{"compound": "wurtzite zinc selenide", "space_group": "P63mc", "system": "at 2 gigapascals", "expt.": "ZnSe (phase not stated) at ambient pressure: hole mass 0.6 m_e (300 K, zincblende and wurtzite not distinguished)", "method": "DFT-PBEsol", "direction-averaged hole mass mh (harmonic mean) [m_e]": 0.276}
{"compound": "SnCuF6", "space_group": "R-3", "system": "under uniaxial strain of -2% in the [0001] direction", "method": "DFT-PBEsol", "avg. transverse strain εT [%]": 1.280}
{"compound": "Ag3Ca3AsP2", "space_group": "P-62m", "system": "P-62m atomic arrangement with 44% mixed pairs", "method": "DFT (LDA)", "remark": "doubtful: it includes the strain energy of another functional's geometry", "E_f [eV per atom]": -0.8}
{"compound": "SiSeH2", "space_group": "P4/mmm", "method": "DFT-PBE", "cell volume per atom [A^3/atom]": 14}
{"compound": "ZnPbSSe", "space_group": "R3m", "system": "using the PbSnSSe cell parameters", "method": "DFT-PBEsol", "avg. NN distance rNN [Å]": 2.649, "mean Zn-site bond distance (CN = 6) [Å]": 2.886}
{"compound": "ordered Sn0.5Ge0.25Si0.25O2", "space_group": "P2", "method": "DFT (r2SCAN)", "computed direct band gap [eV]": 2.915}
{"compound": "WC-type molybdenum phosphide", "system": "at 3 gigapascals", "expt.": "MoP (P-6m2) at ambient pressure: density 7.2 g/cm³ (X-ray); MoP (WC type, P-6m2) at ambient pressure: a = 3.223, c = 3.191 Å", "method": "DFT-PBEsol", "cell parameter a [Å]": 3.193, "length of lattice vector c [Å]": 3.167, "ρ [g cm⁻³]": 7.536, "avg. NN distance rNN [Å]": 2.430, "distance from phosphorus to the closest atom in its first coordination shell [Å]": 2.430, "d_max from P to its first coordination shell [Å]": 2.430}
{"compound": "MoVSe3Te", "system": "two-dimensional crystal", "method": "DFT-PBEsol", "remark": "doubtful", "work function φ [eV]": 5.4}
{"compound": "sodium lanthanum titanate", "space_group": "P4/mmm", "system": "under uniaxial strain of -0.8% in the [110] direction", "method": "DFT-PBEsol", "avg. transverse strain εT [%]": 0.217}
{"compound": "pyrite-type magnesium ditelluride", "space_group": "Pa-3", "system": "+1.5% (111) biaxial strain, out-of-plane dimension fixed", "method": "DFT (LDA)", "remark": "without LO-TO splitting", "highest optical phonon frequency at Γ [cm-1]": 226}
{"compound": "CaTa2O6", "space_group": "P42/mnm", "method": "DFT-PBEsol", "remark": "without LO-TO splitting", "highest optical phonon frequency at Γ [cm-1]": 874}
{"compound": "Ag2Ta", "space_group": "I4/mmm", "system": "at 9 gigapascals", "method": "DFT-PBE", "density of states within about 0.2 eV of the Fermi energy [states/eV per atom]": 0.670, "mean Fermi velocity ⟨vF⟩ [10⁵ m/s]": 5.961}
{"compound": "MgMnSe2", "space_group": "P-4m2", "method": "PBE0", "computed electronic band gap [eV]": 4.1}
{"compound": "double perovskite cesium silver indium bromide", "space_group": "Fm-3m", "method": "PBE+D3(BJ)", "E_f [eV per atom]": -1.5}
{"compound": "Co12MoNb3", "space_group": "P4/mmm", "system": "ε_biax = +2% in the (001) plane", "method": "DFT-PBE", "density of states within about 0.4 eV of the Fermi energy [states/eV per atom]": 1.063, "total energy per atom referenced to zero strain [meV/atom]": 10.71, "average in-plane stress (σxx + σyy)/2 (tensile > 0) [GPa]": 7.152}
{"compound": "Ga3AlP4", "space_group": "Amm2", "method": "DFT-PBEsol", "d_max from P to its first coordination shell [Å]": 2.361}